Simulation summary

Ti$_5$Ta in P$\bar{6}$2m, No. 189, (10$\bar{1}$0)-oriented surface, 13.0 Å thick layer by EAM (force field) => E$_{surf}$ 1.45 J/m²